Simulation summary

[harmonic transition-state theory on rev-vdW-DF2] reaction Cu(dmap)* → Cu* + dmap* on Al/Cu-terminated η2-CuAl(001) (axes b < c < a), dmap: 1-dimethylamino-2-propoxide (remark: this method missed its lab check on barriers; the surface itself rearranges; DFT didn't follow the whole path): 200 °C forward rate constant, log10(k/s⁻¹) = 7.0, 300 °C forward rate constant, log10(k/s⁻¹) = 7.9, 400 °C forward rate constant, log10(k/s⁻¹) = 8.6, log10 of the backward rate constant in site⁻¹ s⁻¹ at 300 °C and unit coverages = 8.5
[HSE06 on r²SCAN geometries] amorphous Ga-Zn-O with Ga:Zn = 1:2, Ga atom (bonded to 4 O; 3.52 Å from the defect) at an O vacancy (charge +2; the missing O was bonded to 1 Ga and 3 Zn; nearest metals Zn at 2.3 Å, Zn at 2.4 Å, Zn at 2.7 Å, Ga at 3.0 Å and Ga at 3.5 Å) (remark: such values missed their lab check; a learned potential made the glass): gallium-71 quadrupolar coupling C_Q = 18.9 MHz
[r²SCAN on r²SCAN+rVV10 geometries] (001)-oriented monoclinic ZrO2 after surface hydroxylation (7.5 × 10¹⁴ OH/cm² in bridging sites), N atom (in C8H26HfN4; bonded to H, 2 C and Hf; donating an H bond to O) of reacted Hf(NMe2)4 (turned into C8H26HfN4 (with H2 from the slab, on O)), adsorption density 0.93 nm⁻² (remark: other products may be lower): atoms-in-molecules (AIM) charge on N in the ground state = -1.25 e, Bader charge of N with the core hole (hole charge included) = -1.24 e, Bader electrons gained by the adsorbate upon core-hole creation (overestimates the charge transfer) = 0.14
[HSE06-D3(BJ) on r²SCAN+rVV10 geometries] PtSSe (Se-Pt-S from the bottom) on SnS2 bilayer midway between AbC AbC and AbC BcA stacking, site order bottom to top, uppercase = anion, coherently strained layers (remark: not checked against measurements): change in electrostatic potential from the bottom vacuum to the top vacuum = -813.6 mV
[HSE06 on r²SCAN geometries] c-Ge (Fd-3m) containing 1.4×10²¹ Be atoms per cm³ on lattice sites (3.12 at.%), periodic neutral impurities, r2SCAN lattice of the undoped host, spin-orbit coupling neglected, conduction band minimum taken at the L point (remark: not checked against measurements): energy of the lowest split conduction-band-edge level in the doped crystal relative to the undoped edge = 0.079 eV, Bloch spectral weight of the lowest-lying level of the split CB edge = 74 %, doping-induced shift of the second-lowest level of the split conduction band edge = 0.456 eV, spectral weight of the second-lowest CBM-derived level = 20 %
[r²SCAN ΔSCF on HSE06 geometries] SiO2/4H-SiC(1-100), C atom (bonded to 4 Si at 1.89 to 1.99 Å; 3.0 Å from the defect's centre; 1.9 Å into the 4H-SiC from the interface) at a C vacancy (charge 0; 3.7 Å into the 4H-SiC from the interface) in a stack (remark: atoms' shifts narrowly missed their lab check; one small model of the interface): C 1s core-level shift relative to the mean binding energy inside defect-free 4H-SiC = 0.31 eV
[PBEsol on r²SCAN geometries] trigonal V2N (P-31m, #162), Ti_i migration (remark: not checked against measurements): ΔE (true interstitial − most stable form, on a host atom's site) = 0.75 eV
[HSE06] Aurivillius-phase SrBi2Ta2O9 (Cmc2_1, #36), Al on the Ta site (remark: this charge state isn't settled): nearest-neighbor Al-O distance (charge state +4) = 1.82 Å, off-center distance of the Al dopant, charge state +4 = 0.35 Å, nearest-neighbor Al-O distance (charge state +2) = 1.79 Å, off-center distance of the Al dopant, charge state +2 = 0.44 Å, nearest-neighbor Al-O distance (charge state +1) = 1.88 Å, off-center distance of the Al dopant, charge state +1 = 0.28 Å